DFT results

BO adsorbed on NiAl(110) exposing both Al and Ni atoms; rev-vdW-DF2; shortest B–Ni bond length between adsorbate and surface: 2.01 Å; shortest B–Al bond length between adsorbate and surface: 2.26 Å; shortest O–Al bond length between adsorbate and surface: 1.95 Å; B–O bond distance in the adsorbate: 1.29 Å
BN adsorbed on NiSi(111) exposing both Ni and Si atoms; rev-vdW-DF2; shortest B–Ni bond length between adsorbate and surface: 1.99 Å; shortest B–Si bond length between adsorbate and surface: 2.00 Å; shortest N–Si bond length between adsorbate and surface: 1.80 Å; B–N bond distance in the adsorbate: 1.40 Å
BH2 adsorbed on Ni(111); rev-vdW-DF2; shortest B–Ni bond length between adsorbate and surface: 1.95 Å; shortest H–Ni bond length between adsorbate and surface: 1.58 Å; max. B-H bond length (adsorbate): 1.36 Å